1. monoclinic Cs<sub>2</sub>ScAlTe<sub>4</sub> [C2], +3% biaxial strain in the (001) plane, other dimensions held: DD-r2SCANH calculated band gap 3.73 eV